vacancy-compensated Gd-doped HfO$_{2}$ (monoclinic, P21/c) with 6.25% Gd on cation sites and 1.56% vacancies on O sites, in-plane lattice fixed to the polar phase's (111) plane at -2% biaxial strain, most stable orientation of this phase, one Hf$_{30}$Gd$_{2}$O$_{63}$ special quasirandom structure
functional: PBEsol
remark: not checked against measurements; the monoclinic phase is strongly distorted
pseudocubic short-axis length: 5.067 Å
intermediate-length cell edge in the pseudocubic setting: 5.141 Å
long-axis lattice parameter of the pseudocubic cell: 5.320 Å

tetragonal P42/nmc Hf$_{0.5}$Zr$_{0.5}$O$_{2}$ with In substituting 12.5% of the cation sites and charge-compensating vacancies on 3.12% of the O sites, fully relaxed, single Hf$_{14}$Zr$_{14}$In$_{4}$O$_{62}$ SQS
functional: r²SCAN+rVV10
remark: not checked against measurements
pseudocubic short-axis length: 5.074 Å
intermediate-length cell edge in the pseudocubic setting: 5.085 Å
long-axis lattice parameter of the pseudocubic cell: 5.170 Å

monoclinic (P21/c) HfO2 with W on 12.5% of the cation sites and compensating vacancies on 6.25% of the cation sites, stress-free, one quasi-random Hf26W4O64 cell
functional: PBEsol
remark: not checked against measurements
pseudocubic short-axis length: 5.092 Å
intermediate-length cell edge in the pseudocubic setting: 5.145 Å
long-axis lattice parameter of the pseudocubic cell: 5.274 Å

vacancy-compensated Ga-doped Hf$_{0.5}$Zr$_{0.5}$O$_{2}$ (monoclinic, P21/c) with 6.25% Ga on cation sites and 1.56% vacancies on O sites, in-plane lattice fixed to the polar phase's (111) plane at +2% biaxial strain, most stable orientation of this phase, one Hf$_{15}$Zr$_{15}$Ga$_{2}$O$_{63}$ special quasirandom structure
functional: r2SCAN
remark: not checked against measurements
pseudocubic short-axis length: 4.967 Å
intermediate-length cell edge in the pseudocubic setting: 5.142 Å
long-axis lattice parameter of the pseudocubic cell: 5.294 Å